Computed values

r2SCAN+rVV10 run on hydrogenated amorphous silicon carbide (SiC:H) with 42% H (modelled as Si40C44H60), reaction Si-Si + NH3 → Si-NH2 + H-Si of one molecule with one Si-Si bond, at one 2.21 Å bond picked as typical, with the attacked Si bonded to 1 H, 2 C and 1 Si, and the leaving Si to 3 C and 1 Si at angles of 88°, 100° and 115° to the bond (remark: this method missed its lab check on reaction energies; the glass is a bond-switching model; other bonds change too; the attacked bond doesn't fully break) finished: reaction energy (from the free gas and the empty glass, negative if favourable) = 1.08 eV
ωB97M-V//r2SCAN+rVV10 run on Si3N4 (amorphous, 4.3 NH2/nm² and 4.3 NH/nm²) with the adsorbate from Mo(cht)(CO)3 → Mo(cht)(CO)2* + CO, reaction Mo(cht)(CO)2* + H2 → MoH(cht)(CO)2* + H* (with that H on an atom that held the fragment), surface cell area 1.16 nm² (remark: not checked against measurements; its edge-sharing tetrahedra may be unusually reactive; one patch of a glass that a learned potential made; other bonds change too; the reference surface relaxed to a lower form; the slab has a lower form) finished: reaction energy (from the separated reactants to the adsorbed products) = 0.54 eV
r2SCAN+rVV10//rev-vdW-DF2 run on reaction cyclo[C(CH2CH3)(Si)CHCHCHCH]* → (EtCp)* + Si* on Si-terminated IrSi(011) (axes b < a < c) (remark: not checked against measurements) finished: reaction energy (each species adsorbed separately) = -0.22 eV
optB88-vdW//rev-vdW-DF2 run on reaction Rh(Cp)* → Rh* + (Cp)* on Rh(111) (remark: this method puts whole depositions too far uphill) finished: reaction energy (each species adsorbed separately) = 0.13 eV
r2SCAN+rVV10//rev-vdW-DF2 run on reaction Ru(acac)(CO)2* → Ru(acac)(CO)* + CO* on Ru(10-15), acac: acetylacetonate (remark: this method puts whole depositions too far uphill) finished: reaction energy (each species adsorbed separately) = -0.66 eV
RPBE//rev-vdW-DF2 run on the reaction CH2N* → HCN* + H* on Hf/N-terminated HfN(100) (remark: not checked against measurements; the program warned about an electronic state) finished: reaction energy (each species adsorbed separately) = 0.05 eV
HSE06-D3(BJ)//r2SCAN+rVV10 run on clean AlAs(001)-β2(2×4), reaction 2 As (top layer) → As2(g) + a dimer vacancy (desorption of a group V dimer) at the two atoms of one dimer (bare As and bare As), dimer of the uppermost layer, lateral cell area of 2.57 nm² (remark: not checked against measurements; for the first to leave a perfect terrace) finished: reaction energy (to the separated products) = 4.58 eV
r2SCAN+rVV10//rev-vdW-DF2 run on *NbI4 → *NbI3 + *I on NbSi2(10-12) (Si-terminated) (remark: this method puts whole depositions too far uphill; the surface itself rearranges) finished: reaction energy (each species adsorbed separately) = -0.34 eV
rev-vdW-DF2 run on OH_ads → H_ads + O_ads on the (110) surface of molybdenum (remark: not checked against measurements) finished: reaction energy (each species adsorbed separately) = -1.12 eV
rev-vdW-DF2 run on reaction Ti(N(CH3)2)(Cp)* → Ti(N(CH3)2)* + (Cp)* on Si-terminated C54-TiSi2(111) (remark: this method puts whole depositions too far uphill; the surface itself rearranges) finished: reaction energy (each species adsorbed separately) = 1.00 eV
optB88-vdW//rev-vdW-DF2 run on splitting of Co(PF3)3* into Co(PF3)2* and PF3* on the CoSi2(111) surface with silicon as the outermost layer (remark: this method puts whole depositions too far uphill) finished: reaction energy (each species adsorbed separately) = -0.87 eV
RPBE//r2SCAN+rVV10 run on bare IrO2(110), etch step CH3Cl(g) → CH3 (on 1 Ir) + Cl (on 1 Ir) (CH3Cl breaking its C-Cl bond), 1.20 nm² cell (remark: not checked against measurements; its electronic state is in doubt) finished: reaction energy (from the separated reactants to the product) = -1.46 eV
PBE0-D3(BJ) on r2SCAN+rVV10 geometries run on amorphous SiO2, reaction Si-O + H2O → Si-OH + H-O of one molecule with one Si-O bond, at one 1.62 Å bond picked as typical, with the attacked Si bonded to 4 O, and the leaving O to 2 Si at an angle of 128° to the bond (remark: the same calculation in r2SCAN+rVV10 missed its lab check on reaction energies; a learned potential made the glass) finished: reaction energy (from the free gas and the empty glass, negative if favourable) = 0.68 eV
rev-vdW-DF2 run on reaction Ti(N(CH3)2)2* → Ti(CH3NCH2)(N(CH3)2)* + H* on Al-terminated γ-TiAl(110) (remark: this method puts whole depositions too far uphill) finished: reaction energy (each species adsorbed separately) = -0.28 eV
RPBE//rev-vdW-DF2 run on *SiBr2I → *SiBr2 + *I on TaSi2(10-12) (Si-terminated) (remark: not checked against measurements; the surface itself rearranges) finished: reaction energy (each species adsorbed separately) = -0.16 eV
r2SCAN+rVV10//rev-vdW-DF2 run on decomposition of adsorbed Al(CH3)2Cl to adsorbed Al(CH3)Cl and adsorbed CH3 on the Cu(111) surface (remark: this method puts whole depositions too far uphill) finished: reaction energy (each species adsorbed separately) = 0.19 eV
optB88-vdW//rev-vdW-DF2 run on elementary step AlCl3I* + * → AlCl2I* + Cl* on θ-CuAl2(001) with Al termination (remark: this method puts whole depositions too far uphill) finished: reaction energy (each species adsorbed separately) = -0.19 eV
optB88-vdW//rev-vdW-DF2 run on decomposition of adsorbed CH3C(CH)O to adsorbed CH3CO and adsorbed CH on the W(110) surface (remark: not checked against measurements) finished: reaction energy (each species adsorbed separately) = -0.81 eV
r2SCAN+rVV10//rev-vdW-DF2 run on reaction of surface-bound Mo(NH2)F with one hydrogen adatom that leaves Mo(NH2) and HF adsorbed on the Mo/N-terminated (001) face of beta-phase Mo2N (remark: this method puts whole depositions too far uphill) finished: reaction energy (each species adsorbed separately) = 2.24 eV
optB88-vdW//r2SCAN+rVV10 run on clean TiN(100) surface, reaction MoCl5 → MoCl4* + Cl* at a full inhibitor layer of pivalic acid (bound by tBuCOOH → C5H9O2* + ½ H2; 3.9 per nm²), surface cell area 1.78 nm² (remark: not checked against measurements; a product has no bond to the surface, and might desorb; the reference layer relaxed to a lower form) finished: reaction energy (from the separated reactants to the adsorbed products) = -1.61 eV
RPBE//rev-vdW-DF2 run on Al(N(CH3)2)I2* → Al(N(CH3)2)I* + I* on the Al-terminated Al3Ti(110) surface (remark: this method puts whole depositions too far uphill) finished: reaction energy (each species adsorbed separately) = -0.14 eV
optB88-vdW//rev-vdW-DF2 run on reaction SiH4* + F* → SiH3* + HF* on Si-terminated Mo3Si(110) (remark: not checked against measurements) finished: reaction energy (each species adsorbed separately) = 1.30 eV
RPBE//rev-vdW-DF2 run on the reaction CH2CH* + O* → CH2C* + OH* on Co(0001) (remark: not checked against measurements) finished: reaction energy (each species adsorbed separately) = -0.03 eV
r2SCAN+rVV10 run on amorphous HfO2 with 6.7 OH/nm², reaction O-H* + HfCp(NMe2)3 → O-Hf(NMe2)3* + CpH (HfCp(NMe2)3 = (cyclopentadienyl)tris(dimethylamido)hafnium), surface cell area 1.19 nm² (remark: not checked against measurements; one patch of a glass that a learned potential made; other bonds change too) finished: reaction energy (from the separated reactants to the adsorbed products) = -0.88 eV, reaction energy (from the separated reactants to the separated products) = -0.36 eV, desorption energy of the gaseous product = 0.52 eV